{"formula": "orthorhombic BaFeCoP2", "sg": "F222, #22", "xc": "HISS", "remark": "doubtful: it includes the strain energy of another functional's geometry", "energy relative to the I-4m2 ordering [meV/atom]": 2.634}